{"compound": "hydroxylated m-ZrO2(-111) at a bridging OH coverage of 4.5 nm⁻²", "system": "O atom (bonded to C; one of 5 alike) of intact adsorbed W(CO)6, θ = 0.75 nm⁻²", "method": "r2SCAN+rVV10", "bond length O-C [Å]": 1.15, "height above the adsorbate-free surface's top heavy atom [Å]": 1.8}
{"compound": "clean β-Si3N4(0001) surface", "system": "O atom (bonded to C; one of 3 alike) of intact adsorbed W(CO)6, θ = 0.67 nm⁻²", "method": "r2SCAN+rVV10", "remark": "the surface is metastable, as it has a lower form", "bond length O-C [Å]": 1.15, "height above the adsorbate-free surface's top heavy atom [Å]": 4.0}
{"compound": "hydroxylated bixbyite In2O3(111), with 3.4 bridging OH per nm²", "system": "O atom (in C5H7O2; bonded to C, and to In of the surface; one of 2 alike) of reacted acetylacetone (enol) (split into C5H7O2 (on In) and H (on O)), coverage 0.56 per nm²", "method": "r2SCAN+rVV10", "remark": "other products may be lower", "bond length O-C [Å]": 1.28, "bond length O-In (to the surface) [Å]": 2.24, "height above the adsorbate-free surface's top heavy atom [Å]": 0.9}
{"compound": "non-crystalline InGaZnO4 carrying 6.9 OH per nm² of surface", "system": "O atom (in C2H7O3Sn; bonded to C and Sn, and to In of the surface) of the adsorbed product of the step O-Sn(OMe)3* + H2O → O-Sn(OH)(OMe)2* + MeOH (earlier: Sn(OMe)4 monomer binds at O-H and loses OMe as MeOH), θ = 0.86 nm⁻²", "method": "r2SCAN+rVV10", "remark": "one small patch, and a learned potential made the glass; the surface is metastable, as it has a lower form; the product may have lower forms", "bond length O-C [Å]": 1.43, "bond length O-Sn [Å]": 2.07, "bond length O-In (to the surface) [Å]": 2.24, "height above the adsorbate-free surface's top heavy atom [Å]": 0.3}
{"compound": "bare Ge(100) in the p(2×2) buckled-dimer reconstruction", "system": "O atom (in CH3O; bonded to C, and to Ge of the surface) of the adsorbed product of the step MeOH → OMe* + H* (MeOH dissociates at a bond to H), θ = 0.78 nm⁻²", "method": "r2SCAN+rVV10", "remark": "the product may have lower forms", "bond length O-C [Å]": 1.42, "bond length O-Ge (to the surface) [Å]": 1.79, "height above the adsorbate-free surface's top heavy atom [Å]": 1.2}
{"compound": "bare (111)-oriented aluminum surface", "system": "O atom (in C4O4W; bonded to C; one of 4 alike) of the adsorbed product of the step W(CO)5* → W(CO)4* + CO* (earlier: W(CO)6 dissociates at its bond to CO), θ = 0.91 nm⁻²", "method": "r2SCAN+rVV10", "remark": "the product may have lower forms", "bond length O-C [Å]": 1.15, "height above the adsorbate-free surface's top heavy atom [Å]": 4.1}
{"compound": "bare (110)-oriented tungsten surface", "system": "O atom (bonded to C and Si, and to 2 W of the surface) of intact adsorbed Si(OEt)4, θ = 0.88 nm⁻²", "method": "r2SCAN+rVV10", "remark": "partly dissociated, with a bond stretched by over 18%; at best metastable, as a reacted form is lower", "bond length O-C [Å]": 1.45, "bond length O-Si [Å]": 1.99, "shortest bond length O-W (to the surface) [Å]": 2.24, "longest bond length O-W (to the surface) [Å]": 2.32, "height above the adsorbate-free surface's top heavy atom [Å]": 1.9}
{"compound": "bare (100) face of MgO", "system": "O atom (bonded to C and Ti, and to Mg of the surface; one of 4 alike) of intact adsorbed Ti(OiPr)4, θ = 0.57 nm⁻²", "method": "r2SCAN+rVV10", "bond length O-C [Å]": 1.42, "bond length O-Ti [Å]": 1.92, "bond length O-Mg (to the surface) [Å]": 2.25, "height above the adsorbate-free surface's top heavy atom [Å]": 2.3}
{"compound": "aminated (001) surface of monoclinic HfO2 with 3.8 bridging NH2 and 3.8 bridging OH groups per nm²", "system": "O atom (in C7H5CoO2; bonded to C, and to Hf of the surface) of reacted CoCp(CO)2 (turned into C7H7CoNO2 (with NH2 from the slab, on Hf)), θ = 0.95 nm⁻²", "method": "r2SCAN+rVV10", "remark": "the surface is metastable, as it has a lower form; other products may be lower", "bond length O-C [Å]": 1.18, "bond length O-Hf (to the surface) [Å]": 2.41, "height above the adsorbate-free surface's top heavy atom [Å]": 0.9}
{"compound": "bare (0001)-oriented cobalt surface", "system": "O atom (in CO; bonded to C; one of 2 alike) of the adsorbed product of the step W(CO)5* → W(CO)4* + CO* (earlier: W(CO)6 dissociates at its bond to CO), θ = 1.19 nm⁻²", "method": "r2SCAN+rVV10", "remark": "the product may have lower forms", "bond length O-C [Å]": 1.18, "height above the adsorbate-free surface's top heavy atom [Å]": 2.7}